Simulation summary

formula  symmetry  theory  remark  energy of mixing from Hg2Mg3SSe4 and Hg2Mg3STe4 in the R3m structure [meV/atom]
Hg$_{2}$Mg$_{3}$STe$_{2}$Se$_{2}$  Pm, no. 6  SCAN  doubtful: it includes the strain energy of another functional's geometry  10.58